Simulation summary

Within LAK on r²SCAN geometries, a Ga atom (neighbours O at 1.82, 1.86 and 1.88 Å; H at 1.57 Å; nearest metal Zn at 3.04 Å; 1.57 Å from the defect) at interstitial H (charge -1; as H on metal; nearest metals Ga at 1.6 Å, Ga at 2.2 Å, Ga at 3.0 Å, Zn at 3.1 Å and Zn at 3.3 Å) in amorphous gallium zinc oxide with an atomic Ga:Zn ratio of 1:1 (remark: such values missed their lab check; a learned potential made the glass; usually not the lowest form at this charge) is found to have a ⁷¹Ga C_Q of 13.1 MHz and an asymmetry parameter η of the electric field gradient tensor of 0.44.

Within LAK on r²SCAN geometries, a Ga atom (bonded to 4 O; 2.69 Å from the defect) at interstitial H (charge -1; as H on metal; nearest metals Zn at 1.6 Å, Ga at 1.8 Å, Ga at 2.7 Å, Ga at 3.4 Å and Ga at 3.4 Å) in amorphous In-Ga-Zn-O (In:Ga:Zn = 1:4:1) (remark: such values missed their lab check; a learned potential made the glass; usually not the lowest form at this charge; the sign means little, as η is near 1) is found to have a ⁷¹Ga C_Q of 12.0 MHz.

Within HSE06 on r²SCAN geometries, a Ga atom (bonded to 4 O; 3.71 Å from the defect) at interstitial H (charge -1; as H on metal; nearest metals In at 1.8 Å, In at 1.9 Å, Ga at 2.8 Å, Ga at 3.0 Å and Ga at 3.7 Å) in amorphous indium gallium oxide with an atomic In:Ga ratio of 3:1 (remark: such values missed their lab check; a learned potential made the glass; usually not the lowest form at this charge) is found to have a ⁷¹Ga C_Q of 16.5 MHz.

Within LAK on r²SCAN geometries, a Ga atom (bonded to 5 O; 3.53 Å from the defect) at an O vacancy holding one H (charge -1; as H on metal; the missing O was bonded to 1 Ga and 3 Zn; nearest metals Zn at 2.0 Å, Ga at 2.0 Å, In at 2.1 Å, Zn at 2.8 Å and Ga at 2.9 Å) in amorphous InGaZnO<sub>4</sub> quenched at 3 K/ps (remark: such values missed their lab check; a learned potential made the glass; metals trap two of the electrons, and in HSE06 such forms are almost never as stable as charge +1) is found to have a ⁷¹Ga C_Q of -20.0 MHz.